## Y2Pt5Au (Pbam)
r²SCAN results
shear modulus: 73.2 GPa
Young's modulus: 193 GPa
Poisson ratio: 0.32
density: 16 g/cm³
hydrostatic bulk modulus: 176 GPa
universal anisotropy index: 0.31